Computed values

breakdown of CH₃C(C)OH already adsorbed on ruthenium (0001) into CH₃CC* and OH*
functional: RPBE//rev-vdW-DF2
forward barrier E_a,fwd, referenced to the adsorbed reactant: 0.79 eV

the reaction SiF4* → SiF3* + F* on Mo(321)
functional: optB88-vdW//rev-vdW-DF2
remark: the same calculation in rev-vdW-DF2 missed its lab check; the saddle is mainly another motion than the bond's breaking
forward barrier E_a,fwd, referenced to the adsorbed reactant: 0.15 eV
E_TS relative to the gas-phase reactant: -0.20 eV